Computed values

* C3 Sb4 Sc10 in I4/mmm: r2SCAN shear modulus 61 GPa, Young's modulus 151 GPa
* Ba1 Ni1 O6 Te1 in P312, (11-22) facet, spin polarisation off: r2SCAN ionization potential 5.45 eV
* O16 Sn7 Ti1 in Immm: HSE06 calculated band gap with spin-orbit coupling 3.38 eV
* Lu2 O5 Ti1 in Cmcm: HSE06 calculated least direct gap 4.87 eV, calculated band gap with spin-orbit coupling 4.78 eV
* NaCu7Zn16Al8S32 in I-42m: B3LYP volume 20.3 Å³ per atom
* C1 O1 Rb1 in I4/mmm: r2SCAN calculated band gap 2.76 eV
* Cu2 Ge1 S1 Se2 in Cmc21: r²SCAN+rVV10 density 5.36 g/cm³, energy above competing phases 34 meV/atom, cohesive energy 3.77 eV/atom
* Li2PbGeS4 in I-42m: r2SCAN shear modulus 20 GPa, Young's modulus 51 GPa
* elemental magnesium in P4132, (100) facet: r²SCAN+rVV10 surface energy 0.85 J/m² [experimental value: Mg (P63/mmc): mean surface energy = 0.79 J/m²]
* Sb1 Sn1 Tl2 in P4mm: r2SCAN shear modulus 14 GPa, Young's modulus 37 GPa
* Hf2 N3 Zr2 in C2/m, Si as a dilute alloying solute: PBEsol heat of solution of Si 1.34 eV, heat of solution of Si at saturation 3.43 eV, change of volume by one atom of Si 13.4 Å³
* Ca7SbSi8Te8O48 in P1: r²SCANh (remark: the magnetic order is undecided) largest atomic moment 0.15 μB, magnetisation 0.01 T
* Ac2 In1 Te1 in P4/mmm, spin polarisation off: r2SCAN calculated band gap 0.00 eV
* As1 Mn7 Mo8 O48 Sr16 in P1: r²SCAN+U net magnetic moment 0.00 μB per atom
* O4 Pb1 Zr1 in P2/c: PBEsol net magnetic moment 0.00 μB per atom
* Mg2InSbN4 in Pmn21: G₀W₀@r²SCAN (with r²SCAN's spin-orbit coupling added) calculated excess of the least direct gap over the band gap by G0W0 with spin-orbit coupling 0.00 eV